Computed values

NH4Zn(HPO4)(H2PO4) (space group P21/c) by r²SCAN+rVV10 => electron density of states mass 0.54 m_e, effective density of conduction states at 300 K 9.8e+18 per cm³, distance to the next conduction band 0.64 eV, hole mass 27 m_e, hole density of states mass 18 m_e, effective density of valence states at 300 K 2e+21 per cm³
orthorhombic Al4Pt2Sc (space group Pnma) by r²SCAN => width of hyperbolic range 0.00 eV, mean interband ε2 from 800 to 2500 nm 36
Pd8Se (space group I4/mmm) by r²SCAN => elastic constant (C11) 223 GPa, elastic constant (C12) 122 GPa, elastic constant (C13) 166 GPa, elastic constant (C33) 182 GPa, elastic constant (C44) 49.8 GPa, elastic constant (C66) 4.3 GPa
rhombohedral InZn2Pd4Ca (space group R-3m) by r²SCAN => mean Bader basin volume (Ca) 11.4 Å³, mean Bader basin volume (Pd) 19.4 Å³, mean Bader basin volume (Zn) 13.8 Å³, mean Bader basin volume (In) 15.2 Å³